First-principles data

With DFT-PBEsol, we obtain for SnAl2O4 (space group Ama2) an average volume per atom of 14.0 Å3/atom.